MoMnFeAl in P4mm, +3.6% biaxial strain in the (100) plane by MACE-MPA-0 (machine-learned potential) => lowest zone-center optical phonon frequency (negative if imaginary) 122.0 cm⁻¹
ZrNiCuAl in P-3m1 by r²SCAN => mean atomic volume 14.9 Å^3/atom